DFT results

As2Se3 (C2/m), Ge on As's site, on the 4i site with 6 Se neighbours at a mean 2.68 Å, with the pure elements as reservoirs by hybrid DFT (HSE06) (remark: not checked against measurements) → formation energy with Fermi level in mid gap -0.15 eV, most stable charge with Fermi level in mid gap 1 e, formation energy with Fermi level at valence band top (charge +1) -0.66 eV, formation energy with Fermi level at valence band top (charge -1) 0.51 eV
aqueous Si-N acid hydrolysis of SiF3-N(SiH3)2 (SiN cluster model) with H3O⁺, 3 added explicit waters, c(etchant) = 1 mol/L, associative path instead of the lowest path located by ωB97M-V/C-PCM//B3LYP-D4 (remark: this method missed its lab check; ωB97M-V's Si-N barriers are far below those from measured etch rates) → Gibbs energy barrier at 25 °C (largest rise from the reactants or any minimum reached first) 84.4 kJ/mol